Calculated properties

CaSn2S3 (space group #139) by optPBE-vdW (remark: doubtful: it includes the strain energy of another functional's geometry) → formation energy -1.2 eV per atom
TiNbCo2Al10 (space group #139) by LDA → density of states within about 0.4 eV of the Fermi energy 0.473 states/eV per atom
La6In2GaGe (space group F222) by PBEsol → density of states within about 0.4 eV of the Fermi energy 0.870 states/eV per atom, maximum phonon frequency at Γ (simulation cell) 163.9 cm-1
PtAu (space group P4/mmm) by MACE-MPA-0 (machine-learned potential) → Hill shear modulus 39.06 GPa, Young's modulus (Voigt–Reuss–Hill average) 109.1 GPa, VRH Poisson's ratio 0.396, aggregate compressional wave velocity VP 3.419 km s⁻¹, polycrystalline shear wave velocity 1.418 km s⁻¹, Debye temperature (elastic) 186.7 K
CrPd2Au6 (space group C2/m), (010) surface, 7.9 Å film by r2SCAN+rVV10 (remark: not the ground state) → workfunction 5.0 eV
YB (space group Cmcm), (100) surface, 7.0 Å film by LDA → density of states within about 0.2 eV of the Fermi energy 0.681 states/eV per atom
MgAgZn2 (space group I4/mmm), Ga substituting for Zn, 1 in 16 by HSE06 → density of states within about 0.4 eV of the Fermi energy 0.249 states/eV per atom
NaAuPbSe2 (space group #13) by PBEsol → formation energy -0.5 eV per atom
AgTl2CrCl6 (space group C2/m), (010) surface, 6.9 Å film by PBEsol+DMFT → calculated VBM–CBM gap 1.5 eV
LaInOSe2(100) slab (space group #129), 4.1 Å slab by PBEsol → electron affinity χ 3.6 eV
Nb10MoW (space group #12) by HSE06 (remark: doubtful: it includes the strain energy of another functional's geometry) → formation energy referenced to the P-3m1 phases of Nb5Mo and Nb5W -0.474 meV per atom
Cs3IrH6 (space group #225) by HSE06 → volume per atom 19 Å3/atom
Y2Ag2Sn(100) slab (space group #127), 15.2 Å slab by r2SCAN → workfunction 3.1 eV
CsBaIrH6 (space group #216) by vdW-DF3-opt1 → calculated VBM–CBM gap 2.7 eV
MoTlOCl4 (space group #5), nanosheet, thickness of 2 layers by LDA (remark: doubtful) → maximum atom-resolved spin moment 0.533 μ_B
TaNi4P2 (space group #136) by PBEsol → volume per atom 11 Å3/atom
K2TlPO4(100) slab (space group #44), 8.5 Å slab by HSE06 → calculated VBM–CBM gap 3.4 eV
beta-PbO (space group Pbcm), Re substituting for Pb, 1 in 16 by rMS-RPBEl → calculated largest gap near EF 0.772 eV, calculated energy gap between occupied and unoccupied states 0.000 eV; vs measured: undoped PbO (massicot, Pbcm): band gap = 2.8 eV
GeSiCSn(010) slab (space group #25), 5.6 Å slab by r2SCAN → mean nearest-neighbour (NN) spacing 2.188 Å, extent of the slab's atomic coordinates along the surface normal 4.703 Å, smallest interatomic separation 1.945 Å
Ir2Pd3(10-11) slab (space group #166), 9.4 Å slab by PBEsol → surface formation energy 2.4 J m⁻²
VCo3Ni4(100) slab (space group #139), 5.2 Å slab by PBEsol (remark: doubtful) → surface formation energy 2.9 J m⁻²
TiV5(100) slab (space group #65), 6.5 Å slab by r2SCAN → density of states within about 0.2 eV of the Fermi energy 1.609 states/eV per atom
Ir2MnTe6(010) slab (space group #12), 7.9 Å slab by HSE06 → workfunction 5.0 eV
Y3Co2Zn (space group #123) by PBEsol → lattice parameter a 3.338 Å, unit-cell edge length c 10.30 Å, ρ_calc 6.506 g cm⁻³, mean nearest-neighbour (NN) spacing 2.879 Å, smallest interatomic separation 2.837 Å